Computed values

Compound	Space group	System	Theory	Result	observed
NbGeTe$_{4}$	Cmc2$_{1}$, No. 36	2D form, thickness 1 layer	HSE06+D3(BJ)	theoretical energy gap 0.0 eV	-
Al$_{2}$ZrO$_{5}$ (aluminum zirconium oxide)	Cmcm, No. 63	-	HSE	ρ$_{calc}$ 4.208 g/cm³; average nearest-neighbor distance 1.880 Å; unit cell dimension a 3.631 Å; lattice parameter b 9.518 Å; c 10.29 Å; mean separation ⟨d⟩ between zirconium and its 6 closest neighbors 2.090 Å	-
wurtzite cadmium telluride	-	-	LDA	G$_{Hill}$ 13.57 GPa; modulus of elasticity (Hill average) 37.05 GPa; C11 65.15 GPa; C12 39.21 GPa; C13 32.11 GPa; C33 75.56 GPa	CdTe (F-43m): shear modulus = 14.2 GPa, Young's modulus = 37.3 GPa
Ta$_{3}$V$_{2}$C$_{5}$ (tantalum vanadium carbide)	-	thin film exposing the (100) face, ~9 Å slab cut parallel to {211} of the cubic parent structure, with W occupying the outermost Ta sites	OFR2	work function φ 4.5 eV	-